Computed values

[DFT-r2SCAN] Mg5Pd [Cmmm]: ρ × λ (worst axis) = 14.9 ×10⁻¹⁶ Ω m²